DFT results

At the r2SCAN+rVV10 level, (La,P)-codoped HfO2 in the non-polar Pbcn phase, with La on 3.12% and P on 3.12% of cation sites (fully relaxed, single Hf30LaPO64 SQS) shows a Q_Bader(La), mean of 2.18 e, a Q_Bader(Hf), mean of 2.73 e, a Q_Bader(P), mean of 3.87 e and a Q_Bader(O), mean of -1.37 e.
At the r2SCAN+rVV10 level, La,H-codoped t-Hf0.5Zr0.5O2 (P42/nmc) with 6.25% La on the cation sublattice and 3.12% H on the anion sublattice (fully relaxed, single Hf15Zr15La2O62H2 SQS) shows a Q_Bader(La), mean of 2.14 e, a Q_Bader(Hf), mean of 2.73 e, a Q_Bader(Zr), mean of 2.68 e, a Q_Bader(O), mean of -1.36 e and a Q_Bader(H), mean of -0.60 e.
According to r2SCAN+rVV10, polar orthorhombic (Pca21) HfO2 with La on 12.5% of the cation sites and compensating vacancies on 3.12% of the O sites (clamped to the polar phase's (111) plane at +2% biaxial strain, in its own lowest orientation, one quasi-random Hf28La4O62 cell) (remark: the best-oriented polar phase is strongly distorted) has a Q_Bader(La), mean of 2.15 e, a Q_Bader(Hf), mean of 2.72 e and a Q_Bader(O), mean of -1.37 e.
At the r2SCAN+rVV10 level, La-substituted Pbca ZrO2 (antipolar orthorhombic), La/(all cations) = 6.25%, compensating O vacancy site fraction = 1.56% (polar-phase (111) in-plane lattice, ε∥ = +1%, this phase in its lowest-energy epitaxial orientation, single quasirandom Zr30La2O63 supercell) shows a Q_Bader(La), mean of 2.14 e, a Q_Bader(Zr), mean of 2.69 e and a Q_Bader(O), mean of -1.35 e.